Computed values

- Cd2Hg2ZnTe5 in I-4m2, #119: SevenNet-l3i5 (machine-learned potential) compression modulus 35 GPa
- Sr2Au3Al in Pmm2: DFT (PBEsol) compression modulus 55 GPa
- VFe2Pt3 in P4/mmm, #123: PET-OMat-S (machine-learned potential) compression modulus 193 GPa
- Ta3Si5Ge in C2, #5: r2SCAN meta-GGA compression modulus 190 GPa
- La4Hf2TiO12 in R-3, #148: MACE-MPA-0 (machine-learned potential) compression modulus 154 GPa
- Sc6Ru5 in Immm, #71: DFT (PBEsol) compression modulus 127 GPa
- NaCuAgPS4 in I-4, #82: DFT (PBEsol) compression modulus 57 GPa
- CaNi4Sb2 in I4/mcm: DFT (PBEsol) compression modulus 128 GPa
- TaW2Mo in P4mm: EAM (force field) compression modulus 261 GPa
- PbSbO2I in Cmcm, #63: r2SCAN meta-GGA compression modulus 47 GPa
- FeCo4Al3 in P4/mmm, #123: PET-OMat-S (machine-learned potential) compression modulus 172 GPa
- In2PSb in P-3m1, #164: PET-OMat-S (machine-learned potential) compression modulus 50 GPa
- CoNi4Cu2 in C2/m, #12: PET-OMat-S (machine-learned potential) compression modulus 187 GPa
- spinel CdAl2O4 in Fd-3m: r2SCAN meta-GGA compression modulus 196 GPa
- NaLi3Ti4Ir4Sn4 in P-43m, #215: MACE-MPA-0 (machine-learned potential) compression modulus 153 GPa
- Ti2MnTe6 in C2/m, #12: rVV10 compression modulus 32 GPa
- Ni2Cu4Al in R3m: PET-OMat-S (machine-learned potential) compression modulus 147 GPa
- BaMgAu2Cd in C2: SevenNet-l3i5 (machine-learned potential) compression modulus 44 GPa
- MgVO3 in Cmcm, #63: DFT (PBEsol) compression modulus 116 GPa
- Hf5Zr3N4 in Cm: PET-OMAD-S (machine-learned potential) compression modulus 160 GPa
- CuInSn in P4/nmm, #129: MACE-MPA-0 (machine-learned potential) compression modulus 56 GPa
- InAl3N2P2 in P3m1, #156: r2SCAN meta-GGA compression modulus 111 GPa
- Fe2PtB2 in P4/mbm, #127: DFT (PBEsol) compression modulus 262 GPa
- SrCa5O6 in C2/m: rigid-ion Morse (force field) compression modulus 110 GPa